Simulation summary

formula & symmetry & theory & remark & enthalpy of mixing ΔH_mix from the P312 end members PtSnMoS6 and PtSnWS6 [meV per atom] \\
\hline
ordered PtSnMo0.5W0.5S6 & C2 & HSE06 hybrid DFT & doubtful: it includes the strain energy of another functional's geometry & -1.063 \\